Computed values

According to PBEsol, ordered S-for-W substitution (1 per 16 W sites) in wolfram (W) (space group Im-3m) (cell formula W15S, SG P4mm, charge 0, tensile axis [100], other σij = 0) (remark: the cell distorts with no load, and only one orientation of that was followed) has a tensile Cauchy stress σ at a strain of 1% of 3.45 GPa, a tensile Cauchy stress σ at a strain of 2.5% of 8.16 GPa, a tensile Cauchy stress σ at a strain of 5% of 14.7 GPa, a tensile Cauchy stress σ at a strain of 7.5% of 19.8 GPa, a tensile Cauchy stress σ at a strain of 8.8% of 21.6 GPa and a tensile Cauchy stress σ at a strain of 10% of 22.7 GPa.